beryllium carbonate in P4122 by r2SCAN meta-GGA → density ρ 2.27 g/cm³, energy relative to the most stable decomposition products -50 meV atom⁻¹, E_coh 6.05 eV/atom
ordered Rb0.5K1.5S in R3m by r2SCAN meta-GGA → density ρ 2.09 g/cm³, energy relative to the most stable decomposition products 12 meV atom⁻¹
KNi2AlO6 in R-3 by r²SCAN+rVV10 → density ρ 3.64 g/cm³, energy relative to the most stable decomposition products -30 meV atom⁻¹, E_coh 4.95 eV/atom
Na2AgI4 in P-1 by r2SCAN meta-GGA → density ρ 4.53 g/cm³, energy relative to the most stable decomposition products 12 meV atom⁻¹, E_coh 2.36 eV/atom
MnAs2O5 in P1 by r²SCAN+U → density ρ 3.83 g/cm³, energy relative to the most stable decomposition products 24 meV atom⁻¹
mercury(II) iodide in Pa-3 by vdW-DF3-opt2 → density ρ 5.86 g/cm³, energy relative to the most stable decomposition products 67 meV atom⁻¹ [expt.: HgI2 (tetragonal, P42/nmc): density = 6.364 g/cm³ (X-ray density)]
RbAuS in Pnma by r²SCAN+rVV10 → density ρ 5.33 g/cm³, E_coh 3.39 eV/atom
Cs2AgVCl6 in P-3m1 by r²SCAN+rVV10 → density ρ 3.80 g/cm³, energy relative to the most stable decomposition products 2 meV atom⁻¹, E_coh 3.57 eV/atom
PaRu2Ga in Fm-3m by r2SCAN meta-GGA → density ρ 12.23 g/cm³, E_coh 5.98 eV/atom, total density of states (TDOS) at E_F 0.377 per eV per atom
Cs2KInH6 in Fm-3m by r2SCAN meta-GGA → density ρ 3.68 g/cm³, E_coh 2.08 eV/atom
MgCd4TeSe4 in I-4m2 by r2SCAN meta-GGA → density ρ 5.17 g/cm³, energy relative to the most stable decomposition products 12 meV atom⁻¹
ThMn2P2 in I4/mmm, no spin by r2SCAN meta-GGA → density ρ 8.81 g/cm³, E_coh 4.65 eV/atom, total density of states (TDOS) at E_F 0.755 per eV per atom